First-principles data

crystal & symmetry & system & functional & remark & result \\
\hline
Mg4Ag5Zn & - & (110) film, about 9 Å thick, with Cd for the outermost Mg & r²SCAN & doubtful & density of states within about 0.2 eV of the Fermi level 0.274 states/eV per atom \\
Mo3Ag intermetallic & Cmmm, orthorhombic & (010) surface, 8.7 Å slab & r²SCAN & - & density of states within about 0.2 eV of the Fermi level 0.778 states/eV per atom \\
MgHf4Zn5 & P4/mmm & - & GGA-PBEsol & - & density of states within about 0.2 eV of the Fermi level 0.450 states/eV per atom; shear modulus (Hill average) 40.94 GPa; Young's modulus (Hill average) 108.8 GPa; elastic constant C11 131.6 GPa; elastic constant C12 88.22 GPa; elastic constant C13 96.82 GPa \\
SrAgIn intermetallic & P-62m, hexagonal & (10-10) surface, 20.2 Å slab & EV93 & - & density of states within about 0.2 eV of the Fermi level 0.585 states/eV per atom \\
Ti5Pt4Pd intermetallic & P4/mmm, tetragonal & (110) surface, 3.9 Å slab & HSE & - & density of states within about 0.2 eV of the Fermi level 0.813 states/eV per atom \\
Ta2Se (tantalum selenide) & P4/nmm, tetragonal & freestanding sheet, 1-layer & LDA & - & density of states within about 0.2 eV of the Fermi level 0.717 states/eV per atom \\
SrCa2Zn2Si2 & R-3m & (11-20) surface, 8.3 Å film & r2SCAN+SOC & - & density of states within about 0.2 eV of the Fermi level 0.547 states/eV per atom \\
Zr2Co2Al intermetallic & P4/mbm, tetragonal & (100) surface, 3.4 Å slab & SOGGA & - & density of states within about 0.2 eV of the Fermi level 0.643 states/eV per atom \\